Simulation summary

- bare tungsten(110) versus amorphous SiO₂, OH coverage 4.1 nm⁻², initial uptake of trimethylaluminium after the inhibitor acetic acid (100 Pa; a full layer wherever it stays), precursor at 10 Pa: transition-state theory on optB88-vdW//r2SCAN+rVV10 (no better than guessing on published processes) (remark: r2SCAN+rVV10 missed its lab check on sticking probabilities; first steps on ideal surfaces, not a film's selectivity; one patch of a glass that a learned potential made; the limits are for a further step that takes 1 s or no time; the slab has a lower form; this approach missed its lab check on selectivity; uptake on SiO2 may be too low; uptake on W(110) is rough) lower bound on log10 of the ratio of uptake rates, W(110) to SiO₂, at 150 °C -26.6, upper limit of log10 of the uptake rate on W(110) over that on SiO₂ at 150 °C 3.4